Calculations on the (11-20) facet of rhombohedral scandium tantalum oxide (Sc₆TaO₁₂) in R-3 (9.2 Å thin film) with r2SCAN+rVV10 yield a calculated direct band gap of 3.846 eV.

With DFT-PBEsol, we obtain for rhombohedral calcium lanthanum rhodium sulfide (CaLa₂RhS₆) in R-3 an average volume per atom of 22 Å³/atom.

With r2SCAN+rVV10, we obtain for Cu substituting for Al in B2 PdAl in Pm-3m (1 in 16) (remark: doubtful) a substitution energy of 0.8 eV.

Calculations on a silicon dopant on an oxygen site (SiO) (6-fold site) in trigonal barium strontium niobium oxide (Ba₃SrNb₂O₉) in P-3m1 (1 out of 18) with BLYP (remark: doubtful: the moment doesn't fit the electron count, so bands are partly filled on this k-mesh) yield a cell spin magnetic moment of 0.625 μ_B and a highest spin moment of any atom of 0.145 μ_B.